Simulation summary

* Na2S2O5 (P21/m): BLYP theoretical energy band gap 3.30 eV
* ordered Mg0.25Hg0.25Zn0.5Te (P3m1): DFT-r2SCAN theoretical energy band gap 0.95 eV
* TaNi5 intermetallic (Cmmm), -1.5% biaxial strain in the (001) plane: HISS V/N 11.2 A^3/atom
* calcium cadmium oxide Ca3CdO4 (Pm-3m): DFT-HSE06 CBM effective mass 0.27 m0
* Ti6W3Ni2Pd (Immm): EAM (force field) compression modulus 165 GPa
* Ti6PdPb intermetallic (Pm-3): WC theoretical energy band gap 0.00 eV
* HgBe2S2Se (R3m): DFT-r2SCAN lowest optical phonon frequency at Γ (imaginary shown as negative) 37.57 1/cm
* RuRh3Ga4 intermetallic (P4/mmm): HSE12 theoretical energy band gap 0.00 eV